DFT results

CF4 adsorbed on fluorinated rutile SnO2(110) with 4.7 terminal and 4.7 bridging F per nm², coverage 0.78 per nm², intact by r2SCAN+rVV10 => shortest adsorbate-surface F(ads)···Sn(surf) contact (non-bonded) 3.46 Å, largest C-F bond length change upon adsorption 0.011 Å